{"compound": "Ca3Ag7Al2", "space_group": "R-3m", "method": "r2SCAN meta-GGA", "mean Bader basin volume V_Bader of Ca [Å³]": 15.2, "mean Bader basin volume V_Bader of Ag [Å³]": 25.1, "mean Bader basin volume V_Bader of Al [Å³]": 13.9}
{"compound": "beta-quartz GeO2", "space_group": "P6222", "method": "r2SCAN meta-GGA", "mean Bader basin volume V_Bader of Ge [Å³]": 7.9, "mean Bader basin volume V_Bader of O [Å³]": 20.0}
{"compound": "Pb3SnTe4", "space_group": "Pmn21", "method": "r2SCAN+rVV10", "mean Bader basin volume V_Bader of Pb [Å³]": 31.9, "mean Bader basin volume V_Bader of Sn [Å³]": 33.1, "mean Bader basin volume V_Bader of Te [Å³]": 46.3}
{"compound": "YAgCr2O8", "space_group": "I-4", "method": "r2SCAN meta-GGA", "mean Bader basin volume V_Bader of Ag [Å³]": 15.8, "mean Bader basin volume V_Bader of Y [Å³]": 12.4, "mean Bader basin volume V_Bader of Cr [Å³]": 6.7, "mean Bader basin volume V_Bader of O [Å³]": 12.8}